Calculated properties

Calculations on Y2Cr17C3 (R-3m) with DFT (PBE) yield a magnetic moment per atom of 0.00 μ_B/atom.
Experiment gives NbN (phase not stated) a formation enthalpy of -59 kcal/mol, or -1.28 eV/atom (298 K). With DFT-LDA, we obtain for rock salt NbN (remark: doubtful: it includes the strain energy of another functional's geometry) a ΔHf of -1.39 eV atom⁻¹.
Calculations on TaWS3Te (P3m1) with PET-OMAD-S (machine-learned potential) (remark: doubtful: it includes the strain energy of another functional's geometry) yield a ΔHf of -0.79 eV atom⁻¹.
With r2SCAN meta-GGA, we obtain for HfNbV2S8 (P2/m) (remark: doubtful: the cells may be in different spin or electronic states, so their differences needn't come from the stated change) a density of electronic states g(E) within roughly 0.4 eV on either side of the Fermi level of 0.594 states/eV per atom.
With DFT-LDA, we obtain for a free-standing 2D crystal of ordered InTe0.5Se0.5 (biaxial strain ε∥ = +1%) a directional harmonic mean hole mass ⟨1/mh*⟩⁻¹ of 0.725 m_0, an E(ε) − E(0) of 1.159 meV atom⁻¹ and a mean in-plane 2D stress (positive = tensile) of 0.327 N/m.
With HSE06@PBE, we obtain for a sheet of GaS (+1.5% biaxial strain in its plane) a calculated smallest direct gap of 3.222 eV.
With PET-OMat-S (machine-learned potential), we obtain for ordered Rb0.5K0.5MgF3 (P4/mmm) (biaxial ε∥ = -1.6%, (001) plane) a cell volume per atom of 13.4 Å³ per atom.
With r2SCAN meta-GGA, we obtain for Co2IrPd2Si5 (P4mm) a density of electronic states g(E) within roughly 0.2 eV on either side of the Fermi level of 0.519 states/eV per atom.
In the lab, S (Fddd) shows a density of 2.05 g/cm³ (298 K, average of listed range). With PBE+D3(BJ), we obtain for S (Pbam) a length of lattice vector c of 2.526 angstrom, a density of 2.581 g/cm³, an average nearest-neighbour interatomic distance of 2.009 angstrom, a shortest S–neighbor distance in the first coordination shell of 2.009 angstrom and a longest S–X distance (X = first-shell neighbor) of 2.009 angstrom.
With rev-vdW-DF2, we obtain for B3N2P (P-6m2) a density of electronic states g(E) within roughly 0.4 eV on either side of the Fermi level of 0.189 states/eV per atom.
With DFT (PBEsol), we obtain for CoAgCu (Imm2) (at 6 GPa) an a of 2.600 angstrom, a unit cell dimension b of 3.551 angstrom, a length of lattice vector c of 8.098 angstrom, a density of 10.23 g/cm³, an average nearest-neighbour interatomic distance of 2.535 angstrom and a shortest Ag–neighbor distance in the first coordination shell of 2.600 angstrom.
With PET-OMat-S (machine-learned potential), we obtain for Ruddlesden-Popper Sr2TiO4 (I4/mmm) (+2% uniaxial strain along [100], other dimensions held) an E(ε) − E(0) of 3.764 meV atom⁻¹ and a σ (uniaxial, tension positive) of 4.199 GPa.
Experimentally, TiCl4 (P21/c) has a density of 2.06 g/cm³ (solid). With PBE+D3(BJ), we obtain for TiCl4 (P2/c) a density of 2.540 g/cm³, an average nearest-neighbour interatomic distance of 2.256 angstrom, an a of 6.106 angstrom, a unit cell dimension b of 7.217 angstrom, a length of lattice vector c of 5.911 angstrom and an interaxial angle β in the conventional cell of 107.8 deg.
With GFN1-xTB (tight binding), we obtain for ordered Hf0.25Zr0.25Ti0.5Se2 (C222) (biaxial ε∥ = -0.75%, (010) plane) an E(ε) − E(0) of 1.368 meV atom⁻¹ and a half-trace of the in-plane stress tensor (compression negative) of -1.213 GPa.
Calculations on ordered Ga0.5Al0.5BN2 (Cm) (-1.5% strain applied along the [001] axis) with DFT (PBEsol) yield a cell volume per atom of 8.2 Å³ per atom.
Experiment gives ZrO2 (Fm-3m) a band gap of 5.8 eV (cubic fluorite, indirect). With DFT (PBE), we obtain for cubic ZrO2 (Fm-3m) a calculated bandgap energy of 3.29 eV.